Calculated properties

DFT-r2SCAN predicts that a Zn atom (bonded to 4 O; 3.36 Å from the defect) at interstitial H (charge -1; as H on metal; nearest metals In at 1.9 Å, In at 2.1 Å, Ga at 3.1 Å, Ga at 3.1 Å and Zn at 3.4 Å) in amorphous InGaZnO4 of low density (5.24 g/cm³) (remark: such values missed their lab check; a learned potential made the glass; usually not the lowest form at this charge) has a ⁶⁷Zn quadrupolar coupling constant C_Q of 25.5 MHz and an electric field gradient asymmetry parameter of 0.74.